Ga5InN6 [P3m1] by r2SCAN+rVV10 -> electron effective mass m* 0.16 m_0